Computed values

With r²SCAN, we obtain for La2YZnO [P4/mmm] a mean La Bader volume of 26.2 Å^3, a mean Y Bader volume of 20.8 Å^3, a mean Zn Bader volume of 34.2 Å^3 and a mean O Bader volume of 12.3 Å^3. Calculations on SrCu6P2 [P4/mmm] with r²SCAN yield a mean Sr Bader volume of 18.5 Å^3, a mean Cu Bader volume of 12.4 Å^3 and a mean P Bader volume of 21.7 Å^3. Calculations on SrMn7O12 [Im-3] with r2SCAN+U yield a mean Sr Bader volume of 14.1 Å^3, a mean Mn Bader volume of 8.0 Å^3 and a mean O Bader volume of 11.2 Å^3. Calculations on C40H24F4N2O8Rh2 [P-1] with r2SCAN+rVV10 yield a mean N Bader volume of 12.9 Å^3, a mean H Bader volume of 6.5 Å^3, a mean Rh Bader volume of 13.1 Å^3, a mean C Bader volume of 10.3 Å^3, a mean O Bader volume of 14.7 Å^3 and a mean F Bader volume of 16.0 Å^3. With r²SCAN, we obtain for NbNi4Zn [F-43m] a mean Nb Bader volume of 13.6 Å^3, a mean Ni Bader volume of 11.7 Å^3 and a mean Zn Bader volume of 12.2 Å^3. Calculations on Sr2RhAs [P2_1/m] with r2SCAN+rVV10 yield a mean Sr Bader volume of 21.1 Å^3, a mean Rh Bader volume of 32.3 Å^3 and a mean As Bader volume of 33.1 Å^3. Calculations on CuPd2Te6 [P-31m] with r2SCAN+rVV10 yield a mean Cu Bader volume of 13.7 Å^3, a mean Pd Bader volume of 18.1 Å^3 and a mean Te Bader volume of 27.7 Å^3. With r²SCAN, we obtain for Hf3CoGa3Ge2 [P-62m] a mean Hf Bader volume of 14.9 Å^3, a mean Co Bader volume of 14.2 Å^3, a mean Ga Bader volume of 15.3 Å^3 and a mean Ge Bader volume of 21.8 Å^3. Calculations on Fr2Ga2As2O7 [Imm2] with r²SCAN yield a mean Fr Bader volume of 41.1 Å^3, a mean Ga Bader volume of 9.0 Å^3, a mean As Bader volume of 20.4 Å^3 and a mean O Bader volume of 16.9 Å^3. Calculations on Sc4BS3 [Cmmm] with r²SCAN yield a mean Sc Bader volume of 10.5 Å^3, a mean B Bader volume of 21.5 Å^3 and a mean S Bader volume of 24.6 Å^3. Calculations on Sc6IrAg5 [Immm] with r²SCAN yield a mean Sc Bader volume of 11.6 Å^3, a mean Ir Bader volume of 30.7 Å^3 and a mean Ag Bader volume of 26.3 Å^3. With r2SCAN+rVV10, we obtain for In4Ga2Bi3 [P-1] a mean In Bader volume of 25.9 Å^3, a mean Ga Bader volume of 21.5 Å^3 and a mean Bi Bader volume of 32.0 Å^3. Calculations on Sc2CuSi3 [Fmmm] with r²SCAN yield a mean Sc Bader volume of 11.4 Å^3, a mean Cu Bader volume of 16.9 Å^3 and a mean Si Bader volume of 19.6 Å^3. Calculations on LaRu3Si7 [R-3c] with r²SCAN yield a mean La Bader volume of 18.5 Å^3, a mean Ru Bader volume of 18.2 Å^3 and a mean Si Bader volume of 14.0 Å^3. With r²SCAN, we obtain for PtInTeO6 [P42nm] a mean Pt Bader volume of 13.2 Å^3, a mean In Bader volume of 11.5 Å^3, a mean Te Bader volume of 10.8 Å^3 and a mean O Bader volume of 12.4 Å^3. With r2SCAN+rVV10, we obtain for AgGaAt4 [I-4] a mean Ag Bader volume of 26.4 Å^3, a mean Ga Bader volume of 17.6 Å^3 and a mean At Bader volume of 50.8 Å^3. With r²SCAN, we obtain for Zr5NbRu6 [Immm] a mean Zr Bader volume of 12.9 Å^3, a mean Nb Bader volume of 14.1 Å^3 and a mean Ru Bader volume of 20.9 Å^3. Calculations on Pd8InGe2 [Immm] with r²SCAN yield a mean Pd Bader volume of 16.3 Å^3, a mean In Bader volume of 14.4 Å^3 and a mean Ge Bader volume of 13.1 Å^3. With r²SCAN, we obtain for ZrCo2Pt [P4/mmm] a mean Zr Bader volume of 11.9 Å^3, a mean Co Bader volume of 12.7 Å^3 and a mean Pt Bader volume of 19.8 Å^3. Calculations on LaNpCl6 [P-6] with r2SCAN+U yield a mean La Bader volume of 19.6 Å^3, a mean Np Bader volume of 19.9 Å^3 and a mean Cl Bader volume of 27.4 Å^3. Calculations on MgPt2In [Pmm2] with r²SCAN yield a mean Mg Bader volume of 5.4 Å^3, a mean Pt Bader volume of 23.5 Å^3 and a mean In Bader volume of 14.4 Å^3. With r²SCAN, we obtain for VNi3Pt [Cm] a mean V Bader volume of 9.0 Å^3, a mean Ni Bader volume of 11.0 Å^3 and a mean Pt Bader volume of 17.4 Å^3. With r²SCAN, we obtain for CoAl2Si2 [C2/m] a mean Co Bader volume of 19.4 Å^3, a mean Al Bader volume of 6.8 Å^3 and a mean Si Bader volume of 18.3 Å^3. With r²SCAN, we obtain for Hf4Ta2Ga3C3 [C2/c] a mean Hf Bader volume of 13.4 Å^3, a mean Ta Bader volume of 14.3 Å^3, a mean Ga Bader volume of 21.5 Å^3 and a mean C Bader volume of 12.7 Å^3. Calculations on Ca3Ni2Zn2Sb4 [P-3m1] with r²SCAN yield a mean Ca Bader volume of 14.6 Å^3, a mean Ni Bader volume of 19.9 Å^3, a mean Zn Bader volume of 17.0 Å^3 and a mean Sb Bader volume of 36.1 Å^3. Calculations on Li3Pu3VS8 [R-3m] with r²SCAN yield a mean Li Bader volume of 3.9 Å^3, a mean Pu Bader volume of 19.6 Å^3, a mean V Bader volume of 10.1 Å^3 and a mean S Bader volume of 29.9 Å^3. With r²SCAN, we obtain for Cr2Pd8As [Immm] a mean Cr Bader volume of 11.0 Å^3, a mean Pd Bader volume of 16.7 Å^3 and a mean As Bader volume of 13.4 Å^3. Calculations on Y6P5Te [C2/m] with r²SCAN yield a mean Y Bader volume of 15.3 Å^3, a mean P Bader volume of 31.6 Å^3 and a mean Te Bader volume of 37.0 Å^3. Calculations on BaMg6Ga2 [P4/mmm] with r²SCAN yield a mean Ba Bader volume of 28.8 Å^3, a mean Mg Bader volume of 17.8 Å^3 and a mean Ga Bader volume of 42.0 Å^3. Calculations on Nb3Ru4Al [P4/mmm] with r²SCAN yield a mean Nb Bader volume of 13.0 Å^3, a mean Ru Bader volume of 19.2 Å^3 and a mean Al Bader volume of 6.0 Å^3. With r²SCAN, we obtain for YTi2Si4 [Immm] a mean Y Bader volume of 14.3 Å^3, a mean Ti Bader volume of 11.3 Å^3 and a mean Si Bader volume of 19.7 Å^3. With r²SCAN, we obtain for La2PrNdO4Se3 [Amm2] a mean La Bader volume of 19.6 Å^3, a mean Pr Bader volume of 19.6 Å^3, a mean Nd Bader volume of 17.5 Å^3, a mean O Bader volume of 14.5 Å^3 and a mean Se Bader volume of 31.4 Å^3.